* rhombohedral silver bismuth ditelluride (AgBiTe$_2$) (R$\bar{3}$m): HSE06 theoretical smallest direct gap 1.39 eV [lab value: AgBiTe2 (rocksalt (B1), Fm-3m): band gap = 0.3 eV]
* orthorhombic lead palladium oxide (PbPdO$_2$) (Imma): HSE06 theoretical smallest direct gap 1.41 eV
* RbSbS2 (C2/c): HSE06 theoretical smallest direct gap 2.57 eV
* orthorhombic AuK$_3$Sn$_4$ (Pmmn): HSE06 theoretical smallest direct gap 0.75 eV